DFT results

crystal & space group & functional & result \\
\hline
ScTiN2 & P4/mmm & r2SCAN & width of hyperbolic range 0.00 eV; mean interband ε2 from 800 to 2500 nm 1.4 \\
Sr2GaAlS5 & Cmc21 & r2SCAN & electron density of states mass 0.72 m_e; effective density of conduction states at 300 K 1.5e+19 per cm³; distance to the next conduction band 0.21 eV; hole mass 1.1 m_e; hole density of states mass 1.6 m_e; effective density of valence states at 300 K 4.9e+19 per cm³ \\
rhombohedral Sc$_3$O$_3$(AsO$_4$) & R3m, rhombohedral & r2SCAN shifted to the HSE06 gap & onset of direct absorption at 1 per μm 6.45 eV; calculated onset above band gap 0.20 eV; onset of direct absorption at 10 per μm 6.83 eV; direct absorption at 589 nm 0.00 per μm; efficiency of an ideal solar cell 0.5 μm thick by direct absorption 0.0 % \\
tetragonal La$_4$Y$_5$ & I4/mmm, tetragonal & r2SCAN & magnetic moment 0.2 μB/atom \\
InTiVBr6 & C2 & HSE06 & calculated band gap 1.9 eV \\
triclinic C$_{11}$H$_8$O$_3$ & P$\bar{1}$, triclinic & r2SCAN+rVV10 & nearest neighbours (C–H) 1.08 Å; nearest neighbours (C–O) 1.22 Å; nearest neighbours (C–C) 1.36 Å \\
triclinic TcCl$_4$F & P$\bar{1}$, triclinic & r2SCAN+rVV10 & mean Bader charge (Tc) 1.97 e; mean Bader charge (Cl) -0.32 e; mean Bader charge (F) -0.68 e \\
MnFe5 & Cmmm & r2SCAN & log moment slope with log volume 0.57; hydrostatic bulk modulus 147 GPa \\
monoclinic KCuHgS$_2$ & P2/c, monoclinic & r2SCAN+rVV10 & electrons per atom (filled shells, S 3p) 5.1; band centre from the valence band top (filled shells, S 3p) -2.62 eV \\
beta-NaAlO$_2$ & - & r2SCAN & bulk over shear modulus 1.89; longitudinal sound speed 7.36 km/s; transverse sound speed 4.10 km/s; mean sound speed 4.57 km/s; Debye temperature 589 K; minimum lattice thermal conductivity 1.6 W/(m K) \\
monoclinic Li$_4$FeSiO$_6$ & C2, monoclinic & r2SCAN+U & distance to the next valence band of its spin 0.53 eV \\
K3LaPr2Te6 & C2/m & r2SCAN+rVV10 & nearest neighbours (Pr–Te) 3.21 Å; nearest neighbours (La–Te) 3.23 Å; nearest neighbours (K–Te) 3.49 Å \\
K2MgNpO6 & Fm-3m & r2SCAN & unscreened plasma energy of free electrons 0.87 eV; lowest plasmon 1.04 eV; width of clear window above plasmon 0.00 eV; sunlight absorbed by an opaque piece 80 %; daylight through a 10 nm film 73 %; mean interband ε2 from 800 to 2500 nm 4.5 \\
tetragonal W$_3$Si$_4$ & I4/mmm, tetragonal & r2SCAN & resistivity times mean free path along worst axis 40.1 ×10⁻¹⁶ Ω m² \\
triclinic Bi$_{25}$GaO$_{39}$ & P1, triclinic & r2SCAN & elastic constant (C24) 1.4 GPa; elastic constant (C25) 1.5 GPa; elastic constant (C26) 13.6 GPa; elastic constant (C34) 4.6 GPa; elastic constant (C35) 0.2 GPa; elastic constant (C36) -6.1 GPa \\
monoclinic AgMg$_2$WO$_6$ & P2$_1$/c, monoclinic & r2SCAN & distance to the next valence band of its spin 0.00 eV \\